Computed values

We ran optB88-vdW on Co1 Pd2 Pt1 (P2/m, monoclinic) and found that its density of states N(E) averaged over approximately EF ± 0.2 eV is 1.355 states/eV per atom, its Fermi-surface average of vF is 2.744 10⁵ m/s, its DOS spin polarization near EF is -57.89 % and its largest atomic spin magnetic moment is 1.977 Bohr magnetons.
When Fe1 Ni2 (I4/mmm, tetragonal) is calculated with PBEsol, the frequency of the lowest Γ-point optical mode (negative values denote imaginary frequencies) is 185.2 cm⁻¹.
When La1 O3 Y1 (P-3m1, trigonal) is calculated with PBE, the calculated min. direct gap is 3.980 eV.
We ran PET-OMat-S+D3(BJ) (machine-learned potential) on ordered WS1.5Se0.5 (P-3m1, trigonal) and found that its V/N is 18.2 Å^3/atom.
When Ge2 Sc2 Te5 (P-3m1, trigonal) (ε_biax = -2% in the (0001) plane) is calculated with r2SCAN+rVV10, the electron effective mass m* is 0.57 m₀.
We ran PBEsol on L21 FeCo2In (ε_biax = +3% in the (001) plane) and found that its Fermi-surface average of vF is 4.946 10⁵ m/s, its largest atomic spin magnetic moment is 2.806 Bohr magnetons, its E_strained − E_unstrained is 13.10 meV per atom and its mean in-plane normal stress in the tension-positive convention is 5.558 GPa.
When B2 LaZn is calculated with LDA (remark: without LO-TO splitting), the highest phonon wavenumber at q = 0 (without LO–TO splitting) is 119 cm⁻¹.
When Al1 Ce2 O6 Ti1 (P4/mmm, tetragonal) is calculated with PBEsol, the formation enthalpy is -3.15 eV atom⁻¹.